Simulation summary

HSE predicts that Al on Si's site next to As on Si's site in alpha-quartz SiO2 [P3221] (charge +1, spin 1/2, about C1 symmetry, nucleus: Si with 4 O at 1.59 to 1.68 Å, 1.68 Å from the atom with the most spin) (remark: HSE06, which gave the structure, may spread the hole too far) has a net spin on the atom (in its Voronoi cell) of -0.011 electrons, a net s spin on the atom (in its PAW sphere) of -0.003 electrons, a net p spin on the atom (in its PAW sphere) of -0.009 electrons and a net d spin on the atom (in its PAW sphere) of -0.002 electrons.

PBE0-D3(BJ)//ωB97X-D3(BJ) predicts that TaCl$_5$(OH$_2$) → TaCl$_5$ + H$_2$O (gas phase) (remark: not checked against measurements) has a bond dissociation energy at 0 K of 0.68 eV.

RPBE at r2SCAN's lattice gives a H$_\text{i}$ center in 3C-silicon carbide (3C polytype, charge +1, Cs symmetry, local vibrational mode: the highest of 2, mainly a stretch of C-H) a harmonic wavenumber of 2678 cm-1.

RPBE gives off-center Cl_Zr in cubic Zr$_3$Al [Pm-3m] (remark: not checked against measurements) a formation energy relative to that of Cl's most stable site (extreme Zr-rich limit, where a native defect costs no energy) of 0.57 eV, a formation energy relative to that of Cl's most stable site (extreme Al-rich limit, where a native defect costs no energy) of 0.00 eV and a formation energy relative to that of Cl's most stable site (chemical potentials midway between their two extremes) of 0.00 eV.

RPBE predicts that Sn substituting for Co at the Σ11 (113)[1-10] symmetric tilt grain boundary in fluorite CoSi2 (one solute atom per 0.94 nm²) (remark: not checked against measurements; the fracture surfaces are metastable) has a Rice-Wang change in the work of separation per solute atom (negative if embrittling) (solute left where the cleavage finds it) of -2.66 eV.

ωB97X-D3(BJ) predicts that gaseous PtMe3(OH) (name: hydroxotrimethylplatinum) has a Hirshfeld charge on the Pt atom of 0.53 e, a least positive Hirshfeld charge on one methyl ligand of -0.10 e, a most positive Hirshfeld charge on one methyl ligand of -0.01 e and a Hirshfeld charge on the hydroxo ligand of -0.32 e.

optB88-vdW//rev-vdW-DF2 gives Al$_3$Ti(110)-Al surface carrying an atomic F adlayer (surface cell area 1.4 nm²) (remark: not checked against measurements) a mean formation energy per adsorbate (0.7 per nm², against F2(g)) of -4.29 eV.

GGA-PBEsol gives HfO$_2$ (polar orthorhombic, No. 29) doped with Y and Ta on 3.12% and 3.12% of the cation sites respectively (zero stress, single Hf$_{30}$YTaO$_{64}$ SQS cell, homogeneous polarization switching with polar and spacer layers interchanged) (remark: not checked against measurements; another path to the same state is lower) a switching barrier of 83.7 meV per formula unit.